## chlorinated monoclinic HfO2(-111), with 2.3 terminal Cl and 6.9 bridging Cl per nm², one impact of a neutral 15 eV Ar atom, incident along the normal, aimed at a point 0.1 Å from the highest Hf atom, on a line that passes 0.10 Å from Hf at the top and 1.27 Å from O 1.5 Å below the top, slab at 0 K, depths below the host's highest atom, negative above it
r2SCAN molecular dynamics results
remark: one trajectory, not a mean
gain in potential energy (at 54.8 fs): 5.97 eV
gain in potential energy (at 68.4 fs): 5.31 eV
gain in potential energy (at 81.9 fs): 5.39 eV
gain in potential energy (at 95.1 fs): 6.20 eV
gain in potential energy (at 108.2 fs): 6.53 eV
gain in potential energy (at 121.3 fs): 6.41 eV